First-principles data

BiVO4 (space group I41/a), on the lattice of YVO4 by HSEsol → calculated smallest direct gap 3.034 eV
MgBeCd4Se2Te4 (space group C2) by HSE06 hybrid DFT → calculated smallest direct gap 1.768 eV
I2 K6 O1 S1 (space group Fm-3m) by DFT-LDA → calculated smallest direct gap 1.166 eV
gallium tantalate (space group I41md) by HSE06 hybrid DFT → calculated smallest direct gap 4.014 eV